DFT results

1. TaPd12Au3 (space group P4/mmm, No. 123): r²SCAN magnetization 0.051 T, spin polarization of the density of states at the Fermi level -20 %
2. K2Cu2MnTe4 (space group C2/m, No. 12): r2SCAN+rVV10 magnetization 0.17 T, spin polarization of the density of states at the Fermi level 58 %
3. Ti5WPd4 (space group P4/mmm, No. 123): r²SCAN magnetization 0.10 T, spin polarization of the density of states at the Fermi level -7 %
4. BaAg2VS4 (space group I222): r²SCAN magnetization 0.062 T, spin polarization of the density of states at the Fermi level 93 %
5. Cs4SrPu3O12 (space group Im-3m): r²SCAN magnetization 0.20 T
6. Yb2FeS4 thiospinel: r²SCAN magnetization 0.44 T, spin polarization of the density of states at the Fermi level -100 %
7. CaLa5Zn4 (space group P4/mmm, No. 123): r²SCAN magnetization 0.005 T, spin polarization of the density of states at the Fermi level 1 %
8. Cs5PdAs2 (space group P63/mmc): r2SCAN+rVV10 magnetization 0.036 T, spin polarization of the density of states at the Fermi level -96 %
9. PaCo2Ir (space group P4/mmm, No. 123): r²SCAN magnetization 0.30 T, spin polarization of the density of states at the Fermi level -69 %
10. La9Sn3N2 (space group P-3m1, No. 164): r²SCAN magnetization 0.088 T, spin polarization of the density of states at the Fermi level 12 %
11. Ba14SrIr (space group Imm2, No. 44): r²SCAN magnetization 0.001 T, spin polarization of the density of states at the Fermi level 6 %
12. Pu2Ti2O5Se2 (space group I4/mmm, No. 139): r²SCAN magnetization 0.66 T, spin polarization of the density of states at the Fermi level 94 %
13. Fe2RhCu (space group I4/mmm, No. 139): r²SCAN magnetization 1.60 T, spin polarization of the density of states at the Fermi level -42 %
14. CoNi15 (space group P4/mmm, No. 123): r²SCAN magnetization 0.88 T, spin polarization of the density of states at the Fermi level -74 %
15. HgMn4PaS8 (space group R3m, No. 160): r²SCAN magnetization 0.35 T, spin polarization of the density of states at the Fermi level 100 %
16. Li5ThO5 (space group C2/m, No. 12): r²SCAN magnetization 0.088 T, spin polarization of the density of states at the Fermi level -98 %